Task: estimate the DFT-PBEsol result for a (10-11)-oriented Au2AgZn4 surface [R-3m] (thickness t = 3.7 Å).
Answer: density of states within about 0.2 eV of the Fermi level 0.284 states/eV per atom

Q: What does r²SCAN+D3(BJ)-ATM give for a (1 1 0)-oriented Mg3La4Sc surface [P4/mmm] (thickness t = 13.7 Å)?
A: The density of states within about 0.2 eV of the Fermi level is 1.238 states/eV per atom.

Task: estimate the DFT-HSE06 result for the (100) surface of Au3Ge2 [P-1] (9.8 Å film).
Answer: density of states within about 0.2 eV of the Fermi level 0.317 states/eV per atom

Q: What does BLYP give for a (1 0 0)-oriented Pd2GeSi surface [P2_1] (thickness t = 14.8 Å)?
A: The density of states within about 0.2 eV of the Fermi level is 0.339 states/eV per atom.